Computed values

compound & space group & system & theory & remark & result & lab value \\
\hline
In2N4ScY & No. 8 & - & DFT (PBEsol) & - & volume 12.6 Å³/atom & - \\
romarchite (tin monoxide) & - & nanosheet, 1-layer & DFT-LDA & - & cleavage energy 0.50 J/m2 & - \\
NbSSe3W & No. 156 & Mo incorporated on the W sublattice (Mo_{W}), sublattice concentration 1/4 & vdW-DF-C09 & doubtful: it includes the strain energy of another functional's geometry & substitution energy -0.49 eV & - \\
Al4As3Sb & Cm & neutral H interstitial, under +1.2% of biaxial strain in the (10-10) plane (on the ordered crystal's own axes), 32-atom cell, from the pure elements & PET-OMat-S (machine-learned potential) & doubtful & defect formation energy 1.15 eV & - \\
HfTi2VO8 & P2 & - & DFT (PBEsol) & - & largest spin moment on one atom 0.702 μB & - \\
In2Na3S6Y & No. 12 & - & r2SCAN meta-GGA & doubtful & mean electron mass 0.61 m_e & - \\
titanium dioxide & No. 62 & (001) surface plane, 9.0 Å thick film & DFT (PBE) & - & electron affinity 4.01 eV & TiO2 (phase not stated): electron affinity 4.2 eV (approximate, solar cell photoanode) \\
AlCo2Cu2 & No. 44 & (110) surface plane, 6.2 Å thick film & r2SCAN meta-GGA & - & work function 4.75 eV & - \\
ordered In0.5Ga0.5S & No. 160 & nanosheet, 1-layer & rev-vdW-DF2 & - & mean electron mass 0.22 m_e & - \\
Al4CuPt & No. 97 & - & DFT (PBEsol) & - & density of states within about 0.4 eV of the Fermi level 0.373 states/eV per atom & - \\
MnFePtGa & F-43m & (110) surface, 6.3 Å film & DFT (PBE) & - & density of states within about 0.2 eV of the Fermi level 1.099 states/eV per atom; spin polarisation near the Fermi level -50.11 %; largest spin moment on one atom 3.529 μB & - \\
BaCa2F6 & No. 164 & (10-10) surface plane, 3.5 Å thick film & DFT (PBEsol) & - & electron affinity 1.96 eV & - \\
graphite (carbon) & No. 194 & nanosheet, thickness of 3 layers & rev-vdW-DF2 & - & cleavage energy 0.39 J/m2 & - \\
diamond cubic Si & Fd-3m & (001) surface, 10.9 Å film, hydrogen-capped & HSE06 hybrid DFT & - & ionization energy 5.42 eV & - \\
TiHfCN & P4/mmm & neutral Hf vacancy, under -1% of biaxial strain in the (001) plane (on the ordered crystal's own axes), 32-atom cell & DFT (PBE) & - & density of states within about 0.4 eV of the Fermi level 0.210 states/eV per atom & - \\
bcc indium & - & (001) surface plane, 11.2 Å thick film & LDA+SOC & doubtful: the k-mesh, or the interpolation on it, may be too coarse & density of states within about 0.2 eV of the Fermi level 0.496 states/eV per atom & - \\
MoS7SeW3 & No. 156 & neutral vacancy on the W sublattice (V_{W}) (site 3 of 3), 48 atoms per supercell & PBE+D3(BJ) & - & mean outward shift of the defect site's first shell of neighbours 0.002 Å; largest shift of a host atom 0.079 Å & - \\
SrAl2Si2 & P-3m1 & neutral Sr-on-Al antisite, 45-atom cell & DFT (PBE) & - & density of states within about 0.4 eV of the Fermi level 0.179 states/eV per atom & - \\
FeGa2Hf6 & No. 189 & - & AM05 & - & density of states within about 0.4 eV of the Fermi level 0.978 states/eV per atom & - \\
tantalum nitride & No. 189 & (10-10) surface plane, 12.0 Å thick film & DFT (PBEsol) & - & mean distance to the nearest neighbour 2.072 Å; distance between the film's outermost nuclei 10.11 Å; shortest distance between two atoms 2.034 Å & - \\
ordered Ga0.5Al0.5As & No. 31 & Ge incorporated on the As sublattice (Ge_{As}) (next to 3 Al and 1 Ga), sublattice concentration 1/16 & r2SCAN meta-GGA & - & lattice constant a 4.019 Å; lattice constant b 8.028 Å; lattice constant c 5.674 Å; mean distance from the doped site to its 4 nearest neighbours 2.435 Å; change in volume per atom 0.256 % & - \\
γ-gallium selenide & - & nanosheet, thickness of 3 layers & vdW-DF-cx & - & mean electron mass 0.13 m_e & - \\
Cd2Te3Zn & No. 44 & (100) surface plane, 6.7 Å thick film & HSE06@PBE & - & ionization energy 5.70 eV & - \\
In3Na2Sn3 & No. 47 & - & DFT (PBE) & - & volume 26.6 Å³/atom & - \\